Computed values

Ga2SeS, sheet by PBEsol+D3(BJ)-ATM+SOC (remark: doubtful) → ionization potential (IP) 6.01 eV
GeSSe, two-dimensional (2D) nanosheet, biaxial in-plane strain ε = -0.8% by r2SCAN (remark: doubtful) → ionization potential (IP) 5.87 eV
gallium telluride (GaTe), two-dimensional (2D) nanosheet by PBEsol+D3 → ionization potential (IP) 5.00 eV
CoNiBr4, sheet by HSE06 → ionization potential (IP) 7.37 eV